First-principles data

## RbCsPtI₆ (F4̄3m), Ca atom occupying a Rb lattice site (Ca_Rb), site fraction 1/4
DFT (PBEsol) results
remark: doubtful
substitution energy: -0.8 eV

## Sb4Se3Te3, S substituting for Te (site 3 of 3) in a sheet, 1 in 6
TPSS results
remark: doubtful: it includes the strain energy of another functional's geometry
substitution energy: -0.1 eV

## FePtNi₆ (Fm3̄m), Ag atom occupying a Pt lattice site (Ag_Pt), site fraction 1/4
DFT (PBEsol) results
substitution energy: 1.3 eV

## L12 VPt₃, Ta atom occupying a vanadium lattice site (Ta_V), site fraction 1/8
DFT (PBE) results
substitution energy: -0.8 eV

## LiPd4AgAl2 (R-3m), Cu substituting for Ag, 1 in 4
DFT (PBE) results
remark: doubtful: it includes the strain energy of another functional's geometry
substitution energy: -0.4 eV

## hexagonal Ta5Si3 (P63/mcm), Mo substituting for Ta (8-fold site), 1 in 20
PET-OMat-S (machine-learned potential) results
substitution energy: 0.1 eV

## Sn₃S₂Se₄ (P3m1), Hf atom occupying a Sn lattice site (Hf_Sn) (site 3 of 3), site fraction 1/12
rev-vdW-DF2 results
remark: doubtful: it includes the strain energy of another functional's geometry
substitution energy: -2.5 eV

## CaMg₇Si₄ (P4̄3m), Al atom occupying a Mg lattice site (Al_Mg) (site 1 of 3), site fraction 1/14
revPBE+D3(BJ) results
remark: doubtful: it includes the strain energy of another functional's geometry
substitution energy: 0.7 eV

## Al2AsP (P3m1), In substituting for Al (site 5 of 6), 1 in 18
DFT (LDA) results
substitution energy: 0.7 eV

## InAlS3 (R32), Sn substituting for In, 1 in 6
DFT (PBEsol) results
remark: doubtful: it includes the strain energy of another functional's geometry
substitution energy: 0.9 eV

## GaAl₃P₃As (Pmm2), Sn atom occupying a Ga lattice site (Sn_Ga), site fraction 1/4
DFT (PBEsol) results
remark: doubtful: it includes the strain energy of another functional's geometry
substitution energy: 1.5 eV

## Ti₂TaVSi₄ (Pmm2), Nb atom occupying a vanadium lattice site (Nb_V), site fraction 1/4
DFT (r2SCAN) results
substitution energy: -0.2 eV

## AlBAs₂ (R3m), C atom occupying an As lattice site (C_As) (next to 1 B), site fraction 1/14
optB86b-vdW results
remark: doubtful: it includes the strain energy of another functional's geometry
substitution energy: -0.1 eV

## MgZn₂O₃ (Pmm2), Y atom occupying a Mg lattice site (Y_Mg), site fraction 1/8
r2SCAN+D3(BJ) results
substitution energy: -0.5 eV

## B1 RbI, Se atom occupying an I lattice site (Se_I), site fraction 1/16
MACE-MPA-0 (machine-learned potential) results
substitution energy: 1.5 eV

## BaFe₂Al₉ (P6/mmm), Co atom occupying a Fe lattice site (Co_Fe), site fraction 1/4
DFT (r2SCAN) results
remark: doubtful: it includes the strain energy of another functional's geometry
substitution energy: -1.0 eV

## MoSnS₄ (P6̄m2), Bi atom occupying a Sn lattice site (Bi_Sn), site fraction 1/4
SevenNet-l3i5+D3(BJ) (machine-learned potential) results
substitution energy: 1.2 eV

## CaCo₂As₂ (I4/mmm), Ni atom occupying a Co lattice site (Ni_Co), site fraction 1/10
DFT (PBEsol) results
substitution energy: 0.0 eV

## SbNbS₄ (P6̄m2), Br atom occupying a S lattice site (Br_S) (next to 3 Sb), site fraction 1/16
PBE+D3(BJ) results
substitution energy: -0.8 eV

## Ge₃SSeTe (Cm), Ag atom occupying a Ge lattice site (Ag_Ge) (next to 3 Se and 3 Te), -1.5% biaxial strain in the (112̄0) plane, 1/12 doping
PET-MAD-S 1.6 (machine-learned potential) results
substitution energy: -0.3 eV

## TaMo₃S₈ (P6̄m2), As atom occupying a S lattice site (As_S) (site 1 of 4), site fraction 1/24
r2SCAN+D3(BJ) results
substitution energy: 2.5 eV

## Sc₃InGaN₅ (Cm), Zr atom occupying a Sc lattice site (Zr_Sc) (site 3 of 3), site fraction 1/9
PET-MAD-S 1.6 (machine-learned potential) results
substitution energy: 0.1 eV

## In₃GaSe₄ (P3m1), Br atom occupying a Se lattice site (Br_Se) (site 1 of 4), site fraction 1/16
PET-OMat-S+D3(BJ) (machine-learned potential) results
substitution energy: 0.0 eV

## Pb₄SnSe₅ (C2/m), Li atom occupying a Pb lattice site (Li_Pb) (site 1 of 2), site fraction 1/12
r2SCAN+SOC results
remark: doubtful: it includes the strain energy of another functional's geometry
substitution energy: -0.8 eV